Calculated properties

Crystal & Space group & Case & Method & e²qQ/h of ²⁷Al [MHz] & net unpaired spin inside the atomic Voronoi polyhedron [electrons] \\
\hline
wurtzite aluminum nitride & P6₃mc & point defect Co_Al, charge 0, spin 2, about Cs symmetry, nucleus: Al with 4 N at 1.88 to 1.90 Å, 3.12 Å from the atom with the most spin, mean of 2 alike & r2SCAN on HSE06 geometries & 1.40 & 0.009 \\